Computed values

Crystal, Case, Functional, Remark, Result
FSG (SiOF) with 7 at.% F (modeled as Si36F8O68), "one He atom, at the saddle point of the hop through one cell's limiting aperture, a ring window of 11 Si and 11 O atoms, centered 2.21 Å from the closest atom of the undeformed glass, nearest contact He–O 2.42 Å", r²SCAN+rVV10, the glass is a bond-switching model, harmonic vibrational frequency of the guest's highest mode with the glass atoms frozen 400 1/cm; harmonic vibrational frequency of the guest's 2nd highest mode with the glass atoms frozen 170 1/cm
Si44N62H26 supercell representing amorphous SiN:H with 20 at% H, "one NH3 molecule, at the saddle point of the hop through one cell's limiting aperture, a ring window of 6 Si and 6 N atoms, centered 0.63 Å from the closest atom of the undeformed glass, nearest contact H–N 1.76 Å", r²SCAN+rVV10, "the glass is a bond-switching model; for the intact gas, which may also react with the glass", 7th highest harmonic frequency from the guest-only partial Hessian 940 1/cm; 8th highest harmonic frequency from the guest-only partial Hessian 820 1/cm; 9th highest harmonic frequency from the guest-only partial Hessian 600 1/cm; 10th highest harmonic frequency from the guest-only partial Hessian 500 1/cm; 11th highest harmonic frequency from the guest-only partial Hessian 270 1/cm
a-SiO2, "one Cl2 molecule, guest stationary in the most stable position of one cell, its centre 3.34 Å from the nearest atom of the empty glass, nearest guest–host pair Cl–O at 2.79 Å", r²SCAN+rVV10, a learned potential made the glass, harmonic vibrational frequency of the guest's highest mode with the glass atoms frozen 540 1/cm; harmonic vibrational frequency of the guest's 2nd highest mode with the glass atoms frozen 90 1/cm; 3rd highest harmonic vibrational wavenumber of the guest in the rigid glass 80 1/cm; 4th highest harmonic frequency from the guest-only partial Hessian 60 1/cm; 5th highest harmonic frequency from the guest-only partial Hessian 40 1/cm
porous carbon-doped oxide (SiCOH) with a methyl-to-silicon ratio of 2:3 (Si27C18O45H54 supercell), "one N2 molecule, guest stationary in the most stable position of one cell, its centre 2.84 Å from the nearest atom of the empty glass, nearest guest–host pair N–H at 2.73 Å", r²SCAN+rVV10, the glass is a bond-switching model, harmonic vibrational frequency of the guest's highest mode with the glass atoms frozen 2490 1/cm; harmonic vibrational frequency of the guest's 2nd highest mode with the glass atoms frozen 80 1/cm; 3rd highest harmonic vibrational wavenumber of the guest in the rigid glass 60 1/cm; 4th highest harmonic frequency from the guest-only partial Hessian 50 1/cm
amorphous TiO2, "one H2O molecule, at one cell's lowest site, centred 2.18 Å from the nearest atom of the undisturbed glass, closest contact H to O 1.60 Å, at rest", r²SCAN+rVV10, "a learned potential made the glass; for the intact gas, which may also react with the glass", 7th highest harmonic frequency from the guest-only partial Hessian 420 1/cm; 8th highest harmonic frequency from the guest-only partial Hessian 290 1/cm; 9th highest harmonic frequency from the guest-only partial Hessian 260 1/cm
a-SiCN:H with 21 at.% H (modeled as Si46N32C26H28), "one He atom, transition state of the bottleneck hop in one glass model, through a ring of 10 Si, 6 C and 4 N, centred 1.73 Å from the closest atom of the undistorted host, tightest contact 1.93 Å from guest He to host H", r²SCAN+rVV10, the glass is a bond-switching model, harmonic vibrational frequency of the guest's highest mode with the glass atoms frozen 420 1/cm; harmonic vibrational frequency of the guest's 2nd highest mode with the glass atoms frozen 190 1/cm
a-Si4O5N2, "one H2O molecule, guest stationary in the most stable position of one cell, its centre 2.26 Å from the nearest atom of the empty glass, nearest guest–host pair H–O at 2.05 Å", r²SCAN+rVV10, "a learned potential made the glass; for the intact gas, which may also react with the glass", harmonic vibrational frequency of the guest's highest mode with the glass atoms frozen 3680 1/cm; harmonic vibrational frequency of the guest's 2nd highest mode with the glass atoms frozen 3570 1/cm; 3rd highest harmonic vibrational wavenumber of the guest in the rigid glass 1590 1/cm; 4th highest harmonic frequency from the guest-only partial Hessian 810 1/cm; 5th highest harmonic frequency from the guest-only partial Hessian 620 1/cm; 6th highest harmonic frequency from the guest-only partial Hessian 440 1/cm
OSG (SiCOH) with one methyl group per three Si atoms (modeled as Si30C10O55H30), "one CO molecule, at the transition state in the bottleneck of one simulation cell, centered 1.78 Å from the nearest atom of the unperturbed glass, shortest contact O···H 2.46 Å", r²SCAN+rVV10, "the glass is a bond-switching model; the gas only turns or shifts at the saddle; the top is approximate, as no saddle converged", harmonic vibrational frequency of the guest's highest mode with the glass atoms frozen 2180 1/cm; harmonic vibrational frequency of the guest's 2nd highest mode with the glass atoms frozen 140 1/cm; 3rd highest harmonic vibrational wavenumber of the guest in the rigid glass 120 1/cm; 4th highest harmonic frequency from the guest-only partial Hessian 80 1/cm; 5th highest harmonic frequency from the guest-only partial Hessian 60 1/cm
a-Ga2O3, "one H2O molecule, guest stationary in the most stable position of one cell, its centre 2.24 Å from the nearest atom of the empty glass, nearest guest–host pair H–O at 1.45 Å", r²SCAN+rVV10, "a learned potential made the glass; bonds of the glass change; for the intact gas, which may also react with the glass; a lower site may be missing", harmonic vibrational frequency of the guest's highest mode with the glass atoms frozen 2780 1/cm; harmonic vibrational frequency of the guest's 2nd highest mode with the glass atoms frozen 2650 1/cm; 3rd highest harmonic vibrational wavenumber of the guest in the rigid glass 1600 1/cm; 4th highest harmonic frequency from the guest-only partial Hessian 1150 1/cm; 5th highest harmonic frequency from the guest-only partial Hessian 960 1/cm; 6th highest harmonic frequency from the guest-only partial Hessian 880 1/cm
amorphous SiO_x (x = 1.75) in a supercell of composition Si40O70, "one Ar atom, guest stationary in the most stable position of one cell, its centre 3.38 Å from the nearest atom of the empty glass, nearest guest–host pair Ar–O at 3.41 Å", r²SCAN+rVV10, the glass is a bond-switching model, harmonic vibrational frequency of the guest's highest mode with the glass atoms frozen 50 1/cm; harmonic vibrational frequency of the guest's 2nd highest mode with the glass atoms frozen 40 1/cm
Si32C16O48H32 supercell representing OSG (SiCOH) with one CH2 bridge per three oxygen bridges, "one Ar atom, guest stationary in the most stable position of one cell, its centre 3.32 Å from the nearest atom of the empty glass, nearest guest–host pair Ar–H at 3.33 Å", r²SCAN+rVV10, the glass is a bond-switching model, harmonic vibrational frequency of the guest's highest mode with the glass atoms frozen 30 1/cm
hydrogenated amorphous carbon (a-C:H) with 36% H (modelled as C96H54), "one Cl2 molecule, at one cell's lowest site, centred 2.29 Å from the nearest atom of the undisturbed glass, closest contact Cl to H 2.06 Å, at rest", r²SCAN+rVV10, "the glass is a bond-switching model; for the intact gas, which may also react with the glass", harmonic vibrational frequency of the guest's highest mode with the glass atoms frozen 380 1/cm; harmonic vibrational frequency of the guest's 2nd highest mode with the glass atoms frozen 260 1/cm; 3rd highest harmonic vibrational wavenumber of the guest in the rigid glass 210 1/cm; 4th highest harmonic frequency from the guest-only partial Hessian 170 1/cm; 5th highest harmonic frequency from the guest-only partial Hessian 150 1/cm; 6th highest harmonic frequency from the guest-only partial Hessian 130 1/cm
a-Ta2O5, "one H2O molecule, at the saddle point of the hop through one cell's limiting aperture, a ring window of 6 Ta and 6 O atoms, centered 2.34 Å from the closest atom of the undeformed glass, nearest contact H–O 1.69 Å", r²SCAN+rVV10, "a learned potential made the glass; for the intact gas, which may also react with the glass", 7th highest harmonic frequency from the guest-only partial Hessian 300 1/cm; 8th highest harmonic frequency from the guest-only partial Hessian 260 1/cm
amorphous sp²-bonded BN, "one He atom, at one cell's lowest site, centred 3.08 Å from the nearest atom of the undisturbed glass, closest contact He to B 3.08 Å, at rest", r²SCAN+rVV10, the glass is a bond-switching model, harmonic vibrational frequency of the guest's highest mode with the glass atoms frozen 80 1/cm
"SiCO glass without hydrogen (carbon content 9 at.%, represented by Si42C10O64)", "one NO molecule, at one cell's bottleneck, in a ring of 6 Si, 1 C and 5 O atoms, centred 1.6 Å from the nearest atom of the undisturbed glass, closest contact O to O 2.27 Å, at the transition state", r²SCAN+rVV10, the glass is a bond-switching model; the search can miss sites where the gas takes an electron or reacts, harmonic vibrational frequency of the guest's highest mode with the glass atoms frozen 1930 1/cm; harmonic vibrational frequency of the guest's 2nd highest mode with the glass atoms frozen 400 1/cm; 3rd highest harmonic vibrational wavenumber of the guest in the rigid glass 310 1/cm; 4th highest harmonic frequency from the guest-only partial Hessian 290 1/cm; 5th highest harmonic frequency from the guest-only partial Hessian 240 1/cm
BPSG with an atomic ratio B:P:Si = 3:2:14 (modeled as Si28B6P4O75), "one CO molecule, at the transition state in the bottleneck of one simulation cell, centered 1.85 Å from the nearest atom of the unperturbed glass, shortest contact C···O 2.43 Å", r²SCAN+rVV10, "the glass is a bond-switching model; what the saddle joins is unconfirmed; the top is approximate, as no saddle converged", harmonic vibrational frequency of the guest's highest mode with the glass atoms frozen 2130 1/cm; harmonic vibrational frequency of the guest's 2nd highest mode with the glass atoms frozen 370 1/cm; 3rd highest harmonic vibrational wavenumber of the guest in the rigid glass 280 1/cm; 4th highest harmonic frequency from the guest-only partial Hessian 250 1/cm; 5th highest harmonic frequency from the guest-only partial Hessian 200 1/cm
hydrogenated amorphous silicon carbonitride (SiCN:H) with 39% H (modelled as Si36N22C28H54), "one CH4 molecule, at one cell's lowest site, centred 2.66 Å from the nearest atom of the undisturbed glass, closest contact H to H 2.36 Å, at rest", r²SCAN+rVV10, the glass is a bond-switching model, 7th highest harmonic frequency from the guest-only partial Hessian 1310 1/cm; 8th highest harmonic frequency from the guest-only partial Hessian 1310 1/cm; 9th highest harmonic frequency from the guest-only partial Hessian 1310 1/cm; 10th highest harmonic frequency from the guest-only partial Hessian 200 1/cm; 11th highest harmonic frequency from the guest-only partial Hessian 160 1/cm; 12th highest harmonic frequency from the guest-only partial Hessian 130 1/cm
a-MgSiO3, "one H2 molecule, guest stationary in the most stable position of one cell, its centre 2.43 Å from the nearest atom of the empty glass, nearest guest–host pair H–O at 2.19 Å", r²SCAN+rVV10, a learned potential made the glass, harmonic vibrational frequency of the guest's highest mode with the glass atoms frozen 4200 1/cm; harmonic vibrational frequency of the guest's 2nd highest mode with the glass atoms frozen 760 1/cm; 3rd highest harmonic vibrational wavenumber of the guest in the rigid glass 510 1/cm; 4th highest harmonic frequency from the guest-only partial Hessian 340 1/cm; 5th highest harmonic frequency from the guest-only partial Hessian 230 1/cm; 6th highest harmonic frequency from the guest-only partial Hessian 190 1/cm
amorphous SiO2 with one OH group to six Si (modelled as Si36O75H6), "one N2 molecule, at one cell's lowest site, centred 3.08 Å from the nearest atom of the undisturbed glass, closest contact N to H 2.91 Å, at rest", r²SCAN+rVV10, the glass is a bond-switching model, harmonic vibrational frequency of the guest's highest mode with the glass atoms frozen 2490 1/cm; harmonic vibrational frequency of the guest's 2nd highest mode with the glass atoms frozen 120 1/cm; 3rd highest harmonic vibrational wavenumber of the guest in the rigid glass 110 1/cm; 4th highest harmonic frequency from the guest-only partial Hessian 100 1/cm; 5th highest harmonic frequency from the guest-only partial Hessian 90 1/cm; 6th highest harmonic frequency from the guest-only partial Hessian 50 1/cm
amorphous SiOCN containing 11 atomic percent hydrogen (modeled as Si40O40N18C10H14), "one He atom, guest stationary in the most stable position of one cell, its centre 2.69 Å from the nearest atom of the empty glass, nearest guest–host pair He–H at 2.69 Å", r²SCAN+rVV10, the glass is a bond-switching model, harmonic vibrational frequency of the guest's highest mode with the glass atoms frozen 90 1/cm; harmonic vibrational frequency of the guest's 2nd highest mode with the glass atoms frozen 80 1/cm
a-HfAl2O5, "one H2O molecule, guest stationary in the most stable position of one cell, its centre 2.27 Å from the nearest atom of the empty glass, nearest guest–host pair H–O at 1.44 Å", r²SCAN+rVV10, "a learned potential made the glass; for the intact gas, which may also react with the glass", harmonic vibrational frequency of the guest's highest mode with the glass atoms frozen 3150 1/cm; harmonic vibrational frequency of the guest's 2nd highest mode with the glass atoms frozen 2620 1/cm; 3rd highest harmonic vibrational wavenumber of the guest in the rigid glass 1650 1/cm; 4th highest harmonic frequency from the guest-only partial Hessian 1090 1/cm; 5th highest harmonic frequency from the guest-only partial Hessian 870 1/cm; 6th highest harmonic frequency from the guest-only partial Hessian 730 1/cm
amorphous ZrO2, "one Ne atom, at one cell's bottleneck, in a ring of 4 Zr and 4 O atoms, centred 1.53 Å from the nearest atom of the undisturbed glass, closest contact Ne to O 2.11 Å, at the transition state", r²SCAN+rVV10, a learned potential made the glass, harmonic vibrational frequency of the guest's highest mode with the glass atoms frozen 500 1/cm; harmonic vibrational frequency of the guest's 2nd highest mode with the glass atoms frozen 260 1/cm
hydrogenated a-SiC containing 42 atom % H (Si40C44H60 supercell), "one HCl molecule, in one cell's bottleneck (nearest atom of the empty glass 1.82 Å from its center), at the TS, where the tightest contact is H···H at 1.23 Å", r²SCAN+rVV10, "the glass is a bond-switching model; for the intact gas, which may also react with the glass; a lower path may be missing", harmonic vibrational frequency of the guest's highest mode with the glass atoms frozen 2240 1/cm; harmonic vibrational frequency of the guest's 2nd highest mode with the glass atoms frozen 640 1/cm; 3rd highest harmonic vibrational wavenumber of the guest in the rigid glass 540 1/cm; 4th highest harmonic frequency from the guest-only partial Hessian 250 1/cm; 5th highest harmonic frequency from the guest-only partial Hessian 190 1/cm
phosphosilicate glass with one P to eight Si (modelled as Si32P4O74), "one N2 molecule, at one cell's bottleneck, in a ring of 9 Si, 1 P and 10 O atoms, centred 2.15 Å from the nearest atom of the undisturbed glass, closest contact N to O 2.56 Å, at the transition state", r²SCAN+rVV10, the glass is a bond-switching model, harmonic vibrational frequency of the guest's highest mode with the glass atoms frozen 2490 1/cm; harmonic vibrational frequency of the guest's 2nd highest mode with the glass atoms frozen 290 1/cm; 3rd highest harmonic vibrational wavenumber of the guest in the rigid glass 290 1/cm; 4th highest harmonic frequency from the guest-only partial Hessian 170 1/cm; 5th highest harmonic frequency from the guest-only partial Hessian 160 1/cm